Calculated properties

ordered Mg0.25Hg0.75Cl2 in R-3m by r²SCAN+rVV10 → field gradient Vzz (Mg) 0.184 ×10²¹ V/m², field gradient's asymmetry (Mg) 0.00, quadrupole coupling size (Mg) 0.887 MHz, highest NQR line (Mg) 0.266 MHz
BaAgAsS3 in C2/m by r²SCAN+rVV10 → electron mass (along b) 0.35 m_e, electron mass (at 6° from the normal to the bc plane) 0.72 m_e, electron mass (at 6° from c) 1.1 m_e
potassium protactinium telluride (K2PaTe3) in C2/m by r²SCAN+rVV10 → mean Bader basin volume (K) 22.4 Å³, mean Bader basin volume (Pa) 23.9 Å³, mean Bader basin volume (Te) 52.6 Å³
magnesium iron boride (MgFe2B4) in Immm by r2SCAN → energy of formation -0.16 eV per atom
LiMnTiO4 in C2/c by r²SCAN+U → mean Bader basin volume (Li) 3.3 Å³, mean Bader basin volume (Mn) 7.9 Å³, mean Bader basin volume (Ti) 6.8 Å³, mean Bader basin volume (O) 14.0 Å³
nickel platinum chromium oxide (NiPtCrO6) in P-31c by r²SCAN+U → volume 10.1 Å³ per atom
Mn6CoNi intermetallic in P4/mmm by r2SCAN → resistivity times mean free path along worst axis 26.7 ×10⁻¹⁶ Ω m², spin polarisation of current -29 %
PdZnIn intermetallic in Cmcm by r2SCAN → interband ε2 (0.5 eV) 86, interband ε2 (0.75 eV) 47, interband ε2 (1 eV) 22, interband ε2 (1.25 eV) 14, interband ε2 (1.5 eV) 16, interband ε2 (2 eV) 16